With TPSS, we obtain for ordered In0.5Al0.5As0.75Sb0.25 (Pm) a computed smallest direct gap of 0.468 eV.
With r²SCAN, we obtain for Sc2In2GaN5 (Cm) (+4.5% shear strain between [100] and [010]) (remark: doubtful) a hole mass (harmonic mean over directions) of 0.525 m_e.
With GGA-PBEsol, we obtain for Pd3Ni3GeSi2 (P-6) (-3% biaxial strain in the (0001) plane, other dimensions held) a computed band gap of 0.0 eV.
Calculations on ordered In0.4Al0.6P0.6As0.4 (R3m) (+0.8% biaxial strain in the (0001) plane) with GGA-PBEsol yield a strain normal to the (0001) plane of -0.453 %.
Calculations on bct tin (I4/mmm) with r²SCAN (remark: doubtful: the k-mesh, or the interpolation on it, may be too coarse) yield a bulk modulus of 44 GPa. When it is measured, the bulk modulus is 56.65 GPa (body-centered tetragonal, high-pressure phase, extrapolated to zero pressure, diamond anvil XRD).
With GGA-PBE, we obtain for ordered Ga0.5Al0.5N (Cm) (+1% biaxial strain in the (001) plane) a volume of 11 Å³/atom.
With PBE+D3(BJ), we obtain for Mo3ReS8 (Imm2) (at 1 GPa) a density of states within about 0.4 eV of the Fermi level of 0.242 states/eV per atom.
Calculations on Ti4MoN3 (P6_3/mmc) with GGA-PBEsol yield a density of 6.172 g/cm³, a mean distance to the nearest neighbour of 2.169 Å, a lattice constant a of 2.930 Å, a lattice constant c of 23.85 Å and a mean distance from the Mo site to its 12 nearest neighbours of 2.906 Å.